Calculated properties

When the gas-phase reaction MgCp2(NH3) → MgCp2 + NH3 is calculated with ωB97M(2)//PBE0-D3(BJ) (remark: not checked against measurements), the bond dissociation enthalpy at 298 K is 34.0 kJ/mol.
When an In atom (bonded to 5 O; 3.90 Å from the defect) at an O vacancy (charge +2; the missing O was bonded to 1 In and 3 Zn; nearest metals Zn at 2.3 Å, Zn at 2.3 Å, Zn at 2.5 Å, In at 2.5 Å and Zn at 3.0 Å) in non-crystalline In-Zn oxide of metal composition In:Zn = 1:1 is calculated with LAK on r²SCAN geometries (remark: such values missed their lab check, which had only other elements; a learned potential made the glass), the quadrupole coupling C_Q of ¹¹⁵In is 119 MHz.
We ran DFT (LDA) on Zn and Ge co-doped wurtzite AlN (8.33% and 8.33% of cation sites, respectively) (no applied stress, one SQS realization with cell contents Al40Zn4Ge4N48, uniformly poled (one domain)) (remark: not checked against measurements) and found that its elastic constant C11 is 380 GPa, its elastic constant C12 is 141 GPa, its elastic constant C13 is 110 GPa, its elastic constant C33 is 367 GPa and its elastic constant C44 is 107 GPa.
We ran detailed balance with unit sticking on r²SCAN+rVV10//rev-vdW-DF2 on Al(C2H5)2(CH3O) on the Al-terminated (110) surface of Al3Ta (remark: the same calculation in rev-vdW-DF2 missed its lab check on binding energies; some starts fell apart, so it may be short-lived) and found that its log10 of the desorption rate constant in s⁻¹ (200 °C) is -5.6, its log10 of the desorption rate constant in s⁻¹ (300 °C) is -1.3 and its log10 of the desorption rate constant in s⁻¹ (400 °C) is 1.6.